Calculated properties

## tetragonal Al2GaInP4 (No. 111), +1.6% strain applied along the [001] axis
GGA-PBEsol results
lowest ω_opt(Γ) (< 0 if imaginary): 77.26 cm⁻¹

## YZn3Ru2 (Cmmm)
r2SCAN meta-GGA results
mass density: 8.213 g/cm3
mean NN distance: 2.638 Å
lattice parameter a: 5.193 Å
b-axis length: 9.082 Å
c: 4.177 Å
Ru-site bond length averaged over the 8 nearest neighbours: 2.583 Å